{"formula": "AgTeS2O8", "sg": "C2/m", "xc": "r²SCAN+rVV10 shifted to the HSE06 gap", "calculated energy difference ΔE (absorption onset minus band gap) [eV]": 0.22, "energy at which direct absorption first reaches 10 per micrometre [eV]": 2.62, "direct contribution to the absorption coefficient at 589 nm [per μm]": 0.00, "ideal PCE at 0.5 μm absorber thickness (direct transitions only) [%]": 12.7}
{"formula": "Ga2TeSeS", "sg": "Cc", "xc": "r²SCAN+rVV10 shifted to the HSE06 gap", "calculated energy difference ΔE (absorption onset minus band gap) [eV]": 0.09, "energy at which direct absorption first reaches 10 per micrometre [eV]": 2.15, "direct contribution to the absorption coefficient at 589 nm [per μm]": 6.9, "ideal PCE at 0.5 μm absorber thickness (direct transitions only) [%]": 28.8}
{"formula": "RbNa3Cu2P2", "sg": "Pm", "xc": "r²SCAN shifted to the HSE06 gap", "calculated energy difference ΔE (absorption onset minus band gap) [eV]": 0.37, "energy at which direct absorption first reaches 10 per micrometre [eV]": 1.94, "ideal PCE at 0.5 μm absorber thickness (direct transitions only) [%]": 21.7}
{"formula": "Pb3S2Cl2", "sg": "C2/m", "xc": "r²SCAN shifted to the HSE06 gap + SOC", "calculated energy difference ΔE (absorption onset minus band gap) [eV]": 0.18, "energy at which direct absorption first reaches 10 per micrometre [eV]": 2.78, "direct contribution to the absorption coefficient at 589 nm [per μm]": 0.86, "ideal PCE at 0.5 μm absorber thickness (direct transitions only) [%]": 18.8}